Zr2Nb5C2 (space group P4/nmm)
functional: r2SCAN
ρ_calc: 7.72 g/cm3
decomposition energy ΔE_d (compound minus competing phases): 27 meV/atom
atomisation energy per atom: 6.96 eV/atom
DOS at the Fermi level: 0.84 per eV per atom

KClO4 (space group P4_12_12)
functional: r2SCAN
formation energy from the elements: -0.72 eV/atom
experimental value: KClO4 (Pnma): formation enthalpy -103.8 kcal/mol, or -0.7502 eV/atom (298 K)

SbCl3F2 (space group P6_3/mmc)
functional: r2SCAN+D4
ρ_calc: 2.79 g/cm3
decomposition energy ΔE_d (compound minus competing phases): 63 meV/atom

S2N2 (space group P21/c)
functional: HSE06
calculated energy band gap: 3.57 eV